{"formula": "Sr2LaFeO6", "sg": "Fm-3m", "xc": "GW (G0W0@r2SCAN)", "remark": "not the ground state", "calculated band gap E_g [eV]": 2.22}